Calculated properties

- KYCdSe3 [Cmcm], (010) surface: HSE06, as a correction to r2SCAN+rVV10 ionization energy (HSE06) 3.90 eV, EA (HSE06, most stable surface) 0.90 eV
- monoclinic barium bismuth oxide BaBi2O4 [C2/m]: DD-RSH-CAM with spin-orbit coupling computed DD-RSH-CAM E_g(min. direct) − E_g(fundamental) 0.14 eV
- orthorhombic Nb5Al intermetallic [Cmmm]: r2SCAN+rVV10 density 7.76 g/cm³, formation energy with respect to competing phases 44 meV/atom, atomisation energy per atom 6.39 eV per atom, density of states at the Fermi level 0.84 per eV per atom
- 211 MAX phase Nb2AlC, neutral aluminum monovacancy (VAl): PBEsol vacancy-induced change in total magnetic moment 0.00 μB